First-principles data

baddeleyite (zirconium dioxide), substitutional Se on the O site (Se(O)), charge -1, spin 1/2, on the O site with 3 Zr at a mean 2.09 Å, about C1 symmetry, nucleus: Zr with 7 O at 2.04 to 2.34 Å and 1 Se at 3.42 Å, 4.03 Å from the atom with the most spin
functional: PBEsol on HSE06 geometries
remark: not checked against measurements; the sign means little, as η is near 1
quadrupolar coupling constant of ⁹¹Zr: 27.3 MHz

HfZrO4 in Pc, Mg on Hf's site next to Y on Hf's site, polar orthorhombic phase, Hf and Zr in alternate (001) planes, charge 0, spin 1/2, about C1 symmetry, nucleus: Zr with 7 O at 2.06 to 2.27 Å, 2.1 Å from the atom with the most spin
functional: DD-PBE0 on HSE06 geometries
remark: a lower, rearranged state exists
quadrupolar coupling constant of ⁹¹Zr: -43.5 MHz
N↑ − N↓ in the atom's Voronoi cell: -0.007 electrons